Calculated properties

According to MACE-MPA-0 (machine-learned potential), Ti12Zn2TlSn in P-6m2 has a lowest zone-centre optic mode frequency (negative when imaginary) of 68.83 cm⁻¹.
At the GGA-PBEsol level, AgCdN in P-6m2 shows a lowest zone-centre optic mode frequency (negative when imaginary) of 46.16 cm⁻¹.
According to GGA-PBE, ordered Ge0.25Si0.75O2 in Cmmm (+1.5% biaxial strain in the (010) plane) has a lowest zone-centre optic mode frequency (negative when imaginary) of 213.3 cm⁻¹.
At the MACE-MPA-0 (machine-learned potential) level, In4SiO8 in C2/m shows a lowest zone-centre optic mode frequency (negative when imaginary) of -286.4 cm⁻¹.
According to PET-OMat-S (machine-learned potential), NiCu3 in Fm-3m has a lowest zone-centre optic mode frequency (negative when imaginary) of 183.1 cm⁻¹.
At the DFT-LDA level, Ca3CSe in Pm-3m (on the lattice of Ca3CTe) shows a lowest zone-centre optic mode frequency (negative when imaginary) of -48.73 cm⁻¹.
According to GGA-PBE, CdHg5Te6 in Pm has a lowest zone-centre optic mode frequency (negative when imaginary) of 18.39 cm⁻¹.
At the PET-OMat-S (machine-learned potential) level, CrIr3 in Pm-3m shows a lowest zone-centre optic mode frequency (negative when imaginary) of 112.7 cm⁻¹.